Task: estimate the PBEsol on rescaled r2SCAN geometries result for a free-standing (111) nanofilm (thickness 1.11 nm) of Ir (space group Fm-3m) (5 atomic layers thick, top surface covered by an ordered oxygen overlayer at 7.8 atoms nm⁻², T = 300 K, current ∥ [1-21]) (remark: not checked against measurements).
Answer: ballistic conductance normalised to width 21.8 G₀/nm, ballistic conductance per unit area 1.52 ×10¹⁵ S/m², area-normalized ballistic conductance relative to bulk 0.753, conductivity relative to bulk at the same constant relaxation time 0.532 and G_bal/G_bal,clean along the same crystal direction 0.854